Calculated properties

At the PBEsol (partly with r2SCAN force constants) + T-matrix and Boltzmann transport level, La on In's site in wurtzite InN (space group P63mc) (neutral, 1e20 defects/cm³, averaged over directions) (remark: the same calculation in r2SCAN missed its lab check; the host's gap nearly or wholly closes in this functional) shows a thermal conductivity (lattice part, 200 K) of 90.6 W/m-K, a thermal conductivity (lattice part, 400 K) of 49.8 W/m-K and a thermal conductivity (lattice part, 600 K) of 33.5 W/m-K.